Simulation summary

Crystal  Symmetry  Functional  Absolute RPA energy difference relative to the ZrBeSi-type structure [meV/atom]
NaCaSb  Pnma  derived from the RPA on a second structure type (on r2SCAN's orbitals)  30